Computed values

[r2SCAN on HSE06 geometries] monoclinic zirconium dioxide (P21/c), Y(Zr)-C(O) associate, charge 0, spin 1/2, on the O site with 3 Zr at a mean 2.09 Å, about C1 symmetry, nucleus: Zr with 7 O at 2.07 to 2.26 Å, 3.12 Å from the atom with the most spin (remark: the isotropic part is numerically unsure by about 3 MHz; the isotropic part lacks core polarization; in a test radical the isotropic part was over 25% off the all-electron value): isotropic hyperfine parameter a for zirconium-91 = -7.24 MHz